DFT results

With DFT-LDA, we obtain for trigonal HgB2C8N8 (P-3m1, #164) ((0001) in-plane biaxial strain of +3%) a calculated lowest direct band-gap energy E_dir of 4.724 eV.
Calculations on tetragonal ZnMg4O5 (I4/mmm, #139) (under 12 GPa pressure) with HSE06 hybrid DFT yield a calculated lowest direct band-gap energy E_dir of 6.082 eV.